Calculated properties

- a-InGaZnO4 (cooling rate 270 K/ps), Zn atom (bonded to 5 O at 1.97 to 2.12 Å), defect-free quenched configuration #6: HSE06 on r²SCAN geometries (remark: such values missed their lab check; a learned potential made the glass; the sign means little, as η is near 1) electric quadrupole interaction constant C_Q(⁶⁷Zn) -6.3 MHz
- gaseous Zn(allyl)Cl: PBE0-D3(BJ) minimum Zn-C distance from the central atom to a ligand 1.932 Å, longest Zn–C distance from central atom to ligand 3.745 Å, d_Zn-Cl (central atom-ligand bond) 2.091 Å, intrinsic atomic orbital charge on the central Zn 1.23 e, central-atom Zn charge from Bader charge analysis 0.93 e
- amorphous mixed oxide of indium, gallium and zinc in the atomic proportions 2:1:2, O atom (of a hydroxyl; neighbours Ga at 1.91 Å (which has 4 O), Zn at 2.08 Å (5 O), In at 2.57 Å (6 O); H at 0.997 Å; 1.0 Å from the defect) at interstitial H (charge +1; as a hydroxyl; nearest metals Ga at 2.3 Å, Ga at 2.5 Å, Zn at 2.7 Å, Ga at 3.3 Å and In at 3.3 Å): r²SCAN with a full core hole (remark: such values missed their lab check; a learned potential made the glass; includes a lasting rearrangement of the glass) chemical shift of the O K absorption edge onset vs. the same atom with the defect absent 1.27 eV, shift of the intensity-weighted mean energy of the O K-edge absorption vs. the same atom with the defect absent 0.96 eV
- monoclinic ZrO2 [P2_1/c, no. 14], vacancy–vacancy defect pair (VO–VZr), charge -3, spin 1/2, on the O site with 3 Zr at a mean 2.09 Å, about C1 symmetry, nucleus: Zr with 6 O at 2.05 to 2.27 Å, 3.43 Å from the atom with the most spin: r²SCAN on HSE06 geometries (remark: hardly checked against measurements for such a metal; the orbital term is left out, and may be large; the isotropic part lacks core polarization; in a test radical the isotropic part was over 25% off the all-electron value) axial hyperfine parameter b of ⁹¹Zr (defined by A∥ = a + 2b) -11.7 MHz